According to LAK ΔSCF on r²SCAN geometries, a Ga atom (neighbours O at 1.86, 1.87, 1.90, 1.95 and 2.17 Å; nearest metal In at 3.04 Å; 2.59 Å from the defect) at interstitial H (charge +1; as a hydroxyl; nearest metals Ga at 2.4 Å, Ga at 2.6 Å, Zn at 2.6 Å, Zn at 2.9 Å and Ga at 3.0 Å) in amorphous InGaZnO4 of low density (5.53 g/cm³) (remark: not checked against measurements; a learned potential made the glass; without the cell's charged background, about 0.2 eV higher per unit of positive charge) has a core-electron binding energy shift ΔCEBE of Ga 2p from the Ga mean in the defect-free film of 0.23 eV.